First-principles data

amorphous indium-gallium oxide (1:1 In:Ga), Ga atom (bonded to 4 O at 1.82 to 1.86 Å), quenched, defect-free, sample ID 7 by LAK on r2SCAN geometries (remark: such values missed their lab check; a learned potential made the glass) => ⁷¹Ga quadrupole coupling constant (C_Q) -11.6 MHz
a-InGaZnO (In:Ga:Zn = 5:1:6), Ga atom (bonded to 4 O; 2.24 Å from the defect) at interstitial H (charge -1; as H on metal; nearest metals In at 1.8 Å, Ga at 2.2 Å, Zn at 2.6 Å, Zn at 2.7 Å and Ga at 2.9 Å) by LAK on r2SCAN geometries (remark: such values missed their lab check; a learned potential made the glass; usually not the lowest form at this charge) => ⁷¹Ga quadrupole coupling constant (C_Q) -12.9 MHz
amorphous indium-gallium oxide (2:1 In:Ga), Ga atom (bonded to 5 O; 3.78 Å from the defect) at interstitial H (charge +1; as a hydroxyl; nearest metals Ga at 2.4 Å, In at 2.6 Å, Ga at 2.7 Å, In at 2.7 Å and Ga at 2.8 Å) by LAK on r2SCAN geometries (remark: such values missed their lab check; a learned potential made the glass) => ⁷¹Ga quadrupole coupling constant (C_Q) 8.1 MHz
Ga2O3 with an amorphous structure, Ga atom (bonded to 4 O; 2.73 Å from the defect) at interstitial H (charge -1; as a hydroxyl; nearest metals Ga at 2.4 Å, Ga at 2.5 Å, Ga at 2.7 Å, Ga at 2.7 Å and Ga at 2.8 Å) by LAK on r2SCAN geometries (remark: such values missed their lab check; a learned potential made the glass; metals trap two of the electrons) => ⁷¹Ga quadrupole coupling constant (C_Q) 24.6 MHz
a-InGaZnO (In:Ga:Zn = 2:1:3), Ga atom (bonded to 4 O; 3.66 Å from the defect) at an O vacancy with two H 3.6 and 3.9 Å away (charge +2; as one H on metal and a hydroxyl; the missing O was bonded to 1 In and 3 Zn; the metals nearest to the vacant site are Zn at 1.7 Å, Zn at 2.2 Å, Zn at 2.2 Å, In at 2.5 Å and Zn at 3.0 Å) by r²SCAN (remark: such values missed their lab check; a learned potential made the glass; the sign means little, as η is near 1) => ⁷¹Ga quadrupole coupling constant (C_Q) -8.0 MHz, EFG asymmetry parameter η 0.90
amorphous gallium-zinc oxide (5:1 Ga:Zn), Ga atom (neighbours O at 1.87, 1.87 and 1.95 Å; H at 1.57 Å; nearest metal Ga at 3.01 Å; 1.57 Å from the defect) at an O vacancy holding two H (charge +2; as one H on metal and a hydroxyl; the missing O was bonded to 2 Ga and 1 Zn; nearest metals Ga at 1.8 Å, Ga at 2.1 Å, Zn at 2.5 Å, Ga at 2.9 Å and Ga at 3.1 Å) by LAK on r2SCAN geometries (remark: such values missed their lab check; a learned potential made the glass) => ⁷¹Ga quadrupole coupling constant (C_Q) -21.3 MHz, EFG asymmetry parameter η 0.72
amorphous In-Ga oxide (In:Ga = 1:5), Ga atom (bonded to 5 O; 3.99 Å from the defect) at an O vacancy holding two H (charge +2; as one H on metal and a hydroxyl; the missing O was bonded to 3 Ga; nearest metals Ga at 1.8 Å, Ga at 2.1 Å, Ga at 2.1 Å, Ga at 3.1 Å and Ga at 3.6 Å) by LAK on r2SCAN geometries (remark: such values missed their lab check; a learned potential made the glass; the sign means little, as η is near 1) => ⁷¹Ga quadrupole coupling constant (C_Q) -12.6 MHz
a-InGaZnO (In:Ga:Zn = 3:1:1), Ga atom (bonded to 4 O at 1.81 to 1.88 Å), quenched, defect-free, sample ID 8 by r2SCAN with semicore states (remark: such values missed their lab check; a learned potential made the glass) => ⁷¹Ga quadrupole coupling constant (C_Q) -15.7 MHz